DFT results

Ir2 Mg2 Ti1 V1 Zn2 [Pmn2_1], 2/2 superlattice | SevenNet-0 (machine-learned potential) | atomic volume 15.2 Å³/atom